Simulation summary

| compound | space group | method | result |
|---|---|---|---|
| Zn5Ga2Al12 | Immm | r²SCAN | real part ε_1 of the complex permittivity for 633 nm light -31; Im(ε) at 633 nm 43 |
| FrZnMnF6 | Imma, #74 | r2SCAN+U | mean local plus induced spin moment per Mn atom 4 Bohr magnetons |
| arsenic dioxide (AsO2) | P-1, #2 | r2SCAN+rVV10 | shortest As–O distance 1.72 angstrom |
| Ac2MgN2Br2 | I4/mmm, #139 | r2SCAN+SOC | bandgap (r2SCAN, SOC included) 1.03 eV |
| La3Ni4Zn7 | C2/m | r²SCAN | Fermi-level density of states 0.59 per eV per atom |
| CaLa2PdO6 | P21/c, #14 | r²SCAN | shortest Pd–O distance 2.01 angstrom; shortest Ca–O distance 2.26 angstrom; shortest La–O distance 2.40 angstrom |
| CaScCr2O8 | I-4m2, #119 | HSE06 | computed min. direct gap 1.48 eV |
| Ag9In4 | P-43m, #215 | r²SCAN | heat of formation -0.06 eV atom⁻¹ |